a-Si3N4 slab terminated by NH2 (4.3 nm⁻²) and NH (4.3 nm⁻²), reaction N-H* + Mo(MeCp)(CO)2(NO) → N-Mo(CO)2(NO)* + MeCpH (Mo(MeCp)(CO)2(NO) = dicarbonyl(methylcyclopentadienyl)(nitrosyl)molybdenum) at a full inhibitor layer of acetylacetone (enol) (bound by Hacac + NH2* → C5H7O2* + NH3; 3.4 per nm²), 1.16 nm² cell, gas at 10 Pa / transition-state theory on r2SCAN+rVV10 (remark: not checked against measurements; from a constrained structure, not a true saddle; its edge-sharing tetrahedra may be unusually reactive; one patch of a glass that a learned potential made; the final products' energy is unknown; the slab has a lower form; with estimated vibrations) / log10 of the net turnover frequency in s⁻¹ at 150 °C, neglecting competing reactions: -63.1 / log10 of the net turnover frequency in s⁻¹ at 250 °C, neglecting competing reactions: -51.5 / log10 of the net turnover frequency in s⁻¹ at 350 °C, neglecting competing reactions: -43.6